DFT results

According to DFT-r2SCAN, In2P3N7 in P-42_1m has a calculated band gap of 2.14 eV.

According to DFT-r2SCAN, Y3Ni2 in C2/m has a net moment of 0.07 μB per atom.

At the DFT-r2SCAN level, MgZr3N4 in Pm-3m shows a bulk modulus of 244 GPa.

At the r2SCANh level, trimanganese silicide in I4/mmm shows a net moment of 0.75 μB per atom.